Calculated properties

At the RPA@r2SCAN level, aluminum monoselenide (AlSe) (Fm-3m) shows an energy of formation of -0.54 eV per atom.
According to HSE06 hybrid DFT, intermetallic PdInSn (Ima2) has a volume of 20.5 Å³ per atom.
According to r2SCAN meta-GGA, ordered In0.8Ga0.2P0.8Sb0.2 (Imm2) (P = 1.5 GPa) has a lowest optical phonon at the zone centre (negative if imaginary) of 35.68 cm⁻¹.
According to DFT (PBEsol), intermetallic Hf2Pd3Ag (P4mm) has an energy of formation of -0.67 eV per atom.
According to HSE06 hybrid DFT, TaNbCu3Al3 (P4mm) has an energy of formation of -0.04 eV per atom.
At the MACE-MPA-0 (machine-learned potential) level, ordered Cs0.5Rb0.5AlS2 (C2) (under uniaxial strain of -1% in the [010] direction) shows a volume of 30.8 Å³ per atom.
At the DFT (PBEsol) level, Ca3AgMg2 (P4/mmm) shows an elastic constant C33 of 33.05 GPa, an elastic constant C44 of 23.39 GPa, a Drude plasma energy (mean over directions) of 5.093 eV, a Drude plasma energy (in the basal plane) of 5.125 eV, a Drude plasma energy (along c) of 5.029 eV and a resistivity times mean free path, ρλ (mean over directions) of 11.98 10⁻¹⁶ Ω m².
At the r2SCAN+D3(BJ) level, AgNa2LaI6 (silver sodium lanthanum iodide) (R3) shows a mean electronic relative permittivity of 3.971, a long-wavelength refractive index (mean over directions) of 1.993 and a birefringence (extraordinary less ordinary index) of 0.021.
At the r2SCAN+SOC level, SnGe2 (P-3m1) (+1% biaxial strain in the (0001) plane) shows a volume of 27.3 Å³ per atom.
At the HISS level, Ti3Te (Pm-3m) shows a density of states within about 0.2 eV of the Fermi level of 0.772 states/eV per atom.
According to DFT-LDA, KPbSb (potassium lead antimonide) (P6_3mc) has an elastic constant C33 of 28.81 GPa, an elastic constant C44 of 15.42 GPa, a Poisson's ratio (Hill average) of 0.256, a longitudinal speed of sound in a polycrystal of 2.689 km/s, a transverse speed of sound in a polycrystal of 1.539 km/s and an elastic Debye temperature of 155.8 K.
At the optPBE-vdW level, Bi2Sb4O8S (P-1) (remark: doubtful: the cell and its end members may not have kept one structure) shows an energy of mixing from Bi6O8S and Sb6O8S in the R-3 structure of -3.659 meV/atom.
At the DFT (PBEsol) level, HfZrRuZn (I4/mmm) (on the lattice of HfNbRuZn) shows a calculated band gap of 0.00 eV.
According to DFT (PBEsol), TaCo3 (I4/mmm) has a net moment of 0.50 μB per atom.
At the MACE-MPA-0 (machine-learned potential) level, ordered Sr0.5Ca0.5ScSbO (Pmm2) shows an energy of formation of -2.07 eV per atom.
According to r2SCAN meta-GGA, Sc4InN5 (I4/m) has a mean electron mass of 0.53 electron masses.
According to PET-OMat-S (machine-learned potential), Cu3In3SeS5 (P31m) has an elastic constant C44 of 11.61 GPa, a Poisson's ratio (Hill average) of 0.356, a longitudinal speed of sound in a polycrystal of 4.178 km/s, a transverse speed of sound in a polycrystal of 1.978 km/s and an elastic Debye temperature of 234.9 K.
At the r2SCAN+rVV10 level, RhAl3 (Cmcm) (on the lattice of AgAl3) shows a density of states within about 0.2 eV of the Fermi level of 0.407 states/eV per atom.
According to MACE-MPA-0 (machine-learned potential), intermetallic Ru2Ga3 (I4/mmm) has an energy of formation of -0.31 eV per atom.
At the vdW-DF-C09 level, ScGaAl2N4 (Cm) (remark: doubtful: it includes the strain energy of another functional's geometry) shows an energy of formation of -1.51 eV per atom.
At the DFT-LDA level, SrMgCu2Si2 (strontium magnesium copper silicide) (P-3m1) shows a density of states within about 0.2 eV of the Fermi level of 0.392 states/eV per atom.
At the GFN1-xTB (tight binding) level, B5N4As (Imm2) shows a bulk modulus of 297 GPa.
According to r2SCAN meta-GGA, InGa6As7 (indium gallium arsenide) (I-4m2) has an energy of formation of -0.44 eV per atom.
At the DFT (PBEsol) level, PbZnS2 (lead zinc sulfide) (Pmn2_1) (P = 1 GPa) shows a volume of 23.8 Å³ per atom.
According to HSE06 hybrid DFT, BaMg3Se4 (barium magnesium selenide) (P6_3/mmc) has a density of 4.606 g/cm³, a mean distance to the nearest neighbour of 2.824 Å, a lattice constant a of 4.036 Å, a lattice constant c of 26.89 Å and a mean distance from the Mg site to its 6 nearest neighbours of 2.784 Å.
According to HISS, Cu3AlS4 (I-42m) (+2.25% uniaxial strain along [001]) has a volume of 18.0 Å³ per atom.
According to rMS-RPBEl, intermetallic Hf3Mo (Immm) has a density of states within about 0.2 eV of the Fermi level of 0.903 states/eV per atom and a mean Fermi velocity of 3.782 10⁵ m/s.
According to r2SCAN meta-GGA, WAl5 (R32) (+1.2% uniaxial strain along [1-100]) (remark: without LO-TO splitting) has a top optical phonon of 416 cm⁻¹.
According to HSE06 hybrid DFT, SrAuH3 (R3m) (remark: doubtful: two programs disagree under PBEsol) has a density of 6.545 g/cm³ and a lattice constant c of 8.313 Å.
At the PET-MAD-S 1.6 (machine-learned potential) level, Cu2Te2Se (R-3m) shows a bulk modulus of 64 GPa.
According to r2SCAN meta-GGA, Zn2PbSiN4 (Pm) has a calculated band gap of 0.00 eV.
According to HSE06 hybrid DFT, intermetallic Sc3Zn (I4/mmm) (remark: doubtful: it relaxed to a cell whose proportions differ from the given one's by over 8%) has an energy of formation of -0.06 eV per atom.